Computed values

Within r²SCAN, ScCu4In (F-43m, #216) ([001] axis strained uniaxially by +0.8%) (remark: without LO-TO splitting) is found to have an ω_max(Γ) of 303 cm-1.

Within PBEsol, rhombohedral Sb (R-3m) (+3% biaxial strain in the (10-10) plane) is found to have a lowest optical phonon frequency at Γ (imaginary shown as negative) of 85.55 cm-1.